## PtSSe, two-dimensional crystal, +1.2% equibiaxial in-plane strain
DFT (LDA) results
remark: doubtful
electron affinity: 4.83 eV

## BiInSTe2, two-dimensional crystal
DFT (LDA) results
remark: doubtful
electron affinity: 5.69 eV

## Pt3S3Te2Se, sheet, +2% biaxial strain in its plane
DFT-PBE results
remark: doubtful
electron affinity: 3.89 eV

## bismuth telluroiodide, two-dimensional crystal
HSE06@PBE results
remark: doubtful
electron affinity: 3.95 eV